compound; system; functional; remark; result
SH⁻ formation from gaseous SnH3(SH) by electron-induced ion-pair dissociation, leaving SnH3⁺; -; ωB97M-V//ωB97X-D3(BJ); not checked against measurements; thermochemical threshold at 0 K 8.39 eV
adsorbate-free β-Si3N4(0001); "reaction HfCl3* → HfCl2* + Cl* (further dissociation; following HfCl4 → HfCl3* + Cl*; the grafted Hf is bonded to three N of the surface), in-plane supercell area 1.50 nm²"; rev-vdW-DF2//r2SCAN+rVV10; not checked against measurements; ΔrE 0.49 eV
periclase (MgO); As_O; HSE06; "the host's gap may be too narrow; not checked against measurements"; "E(1+/3+) - E_VBM 1.86 eV; E_CBM - E(1+/3+) 4.67 eV; E(0/1+) - E_VBM 2.44 eV; E_CBM - E(0/1+) 4.10 eV; E(1-/0) - E_VBM 3.33 eV; E_CBM - E(1-/0) 3.21 eV"
V_O defect in amorphous In-Ga-Zn oxide, In/Ga/Zn = 1/3/2; structure 8, 168 atoms per cell; HISS + transition-state theory with r2SCAN prefactors; "a learned potential made the glass; not checked against measurements"; "Ea of defect diffusion in charge state +2, 100–400 °C 1.72 eV; log10 of the diffusion pre-exponential factor D0 in cm²/s, charge state +2, 100 to 400 °C -0.7"
pseudomorphic Mo overlayer on Zn(0001); -; r2SCAN+rVV10; -; "smaller principal misfit strain relative to its own bcc (110) plane (tensile positive) -17.5 %; larger principal misfit strain relative to its own bcc (110) (tensile positive) 1.1 %; misfit strain εm, fcc (111) reference at equal volume per atom (tensile positive) -7.4 %"
substitutional C at the B site with an adjacent H adatom in a freestanding h-BN monolayer; -; r2SCAN+rVV10 + SOC; such values missed their lab check; "E(1-/0) - E_VBM 5.76 eV; Fermi-level position of the 0/-1 charge-state transition, with the vacuum level as zero -0.28 eV"
Mg-substituted wurtzite ZnO (16.7% cation-site substitution); (0001) film, εxx = εyy = -3%, single SQS cell (Zn40Mg8O48); r2SCAN+rVV10; -; "effective coordination of Zn atoms 4.0; mean bond length around Zn 1.950 Å; effective coordination of Mg atoms 4.0; mean bond length around Mg 1.937 Å; effective coordination of O atoms 4.0; mean bond length around O 1.948 Å"
gas-phase electron-impact dissociative ionization MgS + e⁻ → S⁺ + Mg + 2e⁻; -; r2SCAN-D4//ωB97X-D3(BJ); not checked against measurements; thermochemical threshold at 0 K 12.70 eV
gas-phase ion-pair formation e⁻ + GaCl2(OiPr) → GaCl(OiPr)⁺ + Cl⁻ + e⁻; -; r2SCAN-D4//ωB97X-D3(BJ); not checked against measurements; thermochemical threshold at 0 K 8.09 eV
a 3-atom Ir cluster on TiN(111), with a full layer of O in the places of the next N, and H on one O in three; lowest form found, unreacted with the surface; RPBE; "the same calculation in r2SCAN+rVV10 missed its lab check; rests on an intact structure that is metastable against reacting with the surface; an idealized termination"; "average adatom–adatom binding energy per atom of the cluster, isolated-adatom reference (positive = attractive) 2.37 eV; energy per atom relative to the bulk metal 3.40 eV; average binding energy per atom of the supported cluster, free-atom reference (positive = bound) 3.13 eV"
EtOH adsorbed on a free monolayer of WS2; molecularly adsorbed at 0.72 per nm²; RPBE-D3//r2SCAN+rVV10; not checked against measurements; E_ads (negative for stable adsorption) -0.30 eV
gas-phase AlCl2(OH) fragmenting into AlCl(OH) and atomic chlorine; -; ωB97M-V//ωB97X-D3(BJ); not checked against measurements; BDE(0 K) 5.09 eV
gas-phase reaction Zn(N(CH3)2)(C2H5) → ZnH(C2H5) + CH3NCH2; -; ωB97M(2)//PBE0-D3(BJ); not checked against measurements; reaction enthalpy ΔrH at T = 298 K 107.3 kJ mol⁻¹
TaNI* → TaI* + N* on ε-TaN(10-11) (N-terminated); -; RPBE//rev-vdW-DF2; the saddle has no imaginary mode on a rigid slab; ETS − EIS, with the adsorbed reactant as initial state 1.53 eV
O vacancy in low-density a-InGaZnO4 (density 5.24 g/cm³); structure 8, 168 atoms per cell; HSE06 + transition-state theory with r2SCAN prefactors; "a learned potential made the glass; not checked against measurements"; "lg(D / cm² s⁻¹) at 100 °C, Fermi level at EC, with trapping at charge 0 -24.2; lg(D / cm² s⁻¹) at 200 °C, Fermi level at EC, with trapping at charge 0 -19.3; lg(D / cm² s⁻¹) at 300 °C, Fermi level at EC, with trapping at charge 0 -16.1; lg(D / cm² s⁻¹) at 400 °C, Fermi level at EC, with trapping at charge 0 -13.9"
non-crystalline Ta2O5 with 4.7 surface OH groups per square nanometer; "bis(ethylcyclopentadienyl)ruthenium adsorbed on a full inhibitor layer of (dimethylamino)trimethylsilane (bound by SiMe3(NMe2) + H* → SiC3H9* + C2H7N; 3.9 per nm²), less one molecule per cell,, in-plane cell area 1.27 nm²"; transition-state theory on ωB97M-V//r2SCAN+rVV10; "not checked against measurements; crowded by its periodic images; one patch of a glass that a learned potential made; the slab has a lower form; with estimated vibrations"; "Arrhenius activation energy of molecular desorption at 250 °C 0.69 eV; log10(k_des/s⁻¹) for molecular desorption at 150 °C 10.0; log10(k_des/s⁻¹) for molecular desorption at 250 °C 11.6; log10(k_des/s⁻¹) for molecular desorption at 350 °C 12.6"
reaction Ru(CH2CHCH2)2(cod)(g) + 5/3 chd(g) → Ru(s) + 5/3 cyclo[CH2CH2CH2CH2CHCH](g) + 14/3 CH2CCH2(g); chd: 1,3-cyclohexadiene, cod: 1,5-cyclooctadiene; ωB97M-V with measured sublimation enthalpies; this method missed its lab check; ΔHr at 298 K 4.27 eV
amorphous In-Ga oxide (In:Ga = 2:1); "O atom (bonded to 2 In and 1 Ga; to 3 In without the defect; 3.73 Å from the defect) at interstitial H (charge +1; as a hydroxyl; nearest metals Ga at 2.3 Å, Ga at 2.5 Å, In at 2.7 Å, In at 3.1 Å and In at 3.3 Å)"; r²SCAN; "not checked against measurements; a learned potential made the glass; includes a lasting rearrangement of the glass; without the cell's charged background, about 0.2 eV higher per unit of positive charge; with the core hole its sign may differ"; "initial-state O 1s core-level shift (CLS) from the mean O binding energy in the defect-free film 0.05 eV; initial-state O 1s core-level shift (CLS) from the same atom's binding energy in the pristine structure 0.61 eV"
HF2⁻-mediated Si–N bond breaking in the Si(NHSiH3)2F-NHSiH3 cluster model of silicon nitride in water; 3 added explicit waters, c(etchant) = 1 mol/L, along the associative path; r2SCAN-D4/SMD//B3LYP-D4; this method missed its lab check; ΔG of the product complex vs. separated reactants (25 °C) -47.6 kJ mol⁻¹
ZrO2 in the tetragonal P42/nmc phase with 3.12% calcium and 6.25% tantalum substitution on the cation sublattice; unstressed, disorder represented by a single Zr29Ta2CaO64 quasirandom cell; r2SCAN+rVV10; not checked against measurements; mean high-frequency relative permittivity 5.10
single copper atom substituted into the aluminum lattice 2.4 Å beneath the (111) face; -; RPBE on rescaled rev-vdW-DF2 geometries; the same calculation in rev-vdW-DF2 missed its lab check on pure metals; "substitution energy of Cu for Al relative to bulk Cu and bulk Al -0.10 eV; energy of the impurity at this site relative to the same kind of site 4.7 Å deep (negative means more stable here) 0.01 eV"
product complex of the gas-phase reaction SiCl(CH3)3 + Si(OH)3(Si(OH)3) → Si(CH3)3(Si(OH)3) + SiCl(OH)3; "singlet; second reactant: a molecular model of an oxygen vacancy, which is an Si-Si bond; surface modeled: silica"; PBE0-D3(BJ)//ωB97X-D3(BJ); not checked against measurements; ΔH_298 with respect to the isolated reactants -43.8 kJ mol⁻¹
Al substituting for Sc at the asymmetric 35.4° grain boundary (1 -4 1)/(-11 -4 5) (Σ27) in L12 Al3Sc; areal antisite concentration of 1.88 nm⁻², lowest-energy geometry obtained; RPBE; not checked against measurements; mean energy of segregation per antisite defect from a substitutional lattice site in bulk Al3Sc (negative if exothermic) -1.24 eV
wurtzite GaN(0001) capacitor with short-circuited W(110) electrodes; 8 cation planes thick, bcc W strained to fit the film, single domain; PBEsol with a finer k-mesh on r2SCAN+rVV10 geometries; "the same calculation in r2SCAN+rVV10 missed its lab check; an interface reacted; a band edge is near the Fermi level in r2SCAN+rVV10, so carriers may spill into the film; includes any change in the interface's bonding"; ΔΦB for electrons (P away from electrode − P toward electrode) -1.00 eV